| formula | space group | theory | result |
|---|---|---|---|
| CrMnO6Sc2 | #14 | r2SCAN+U | largest sphere-integrated spin magnetic moment 3.32 μB; average spin splitting in the highest 1 eV of occupied states 0.039 eV; average spin splitting in the lowest 1 eV of unoccupied states 0.005 eV; min E(other magnetic orders) − min E(altermagnetic orders) 2.4 meV per magnetic atom |
| CoGa6Ni5 | #71 | r2SCAN | largest sphere-integrated spin magnetic moment 1.27 μB |
| CuTiF6 | C2/c | r2SCAN+U | largest sphere-integrated spin magnetic moment 0.83 μB |
| CuMgO4Pt | #74 | r2SCAN+U | largest sphere-integrated spin magnetic moment 0.69 μB; min E(other magnetic orders) − min E(altermagnetic orders) -11 meV per magnetic atom |